GdAlF$_{6}$ [Fm-3m] | PET-OMat corrected by r2SCAN, by classical dynamics | average linear CTE (300–800 K) 1.7 ×10⁻⁶ K⁻¹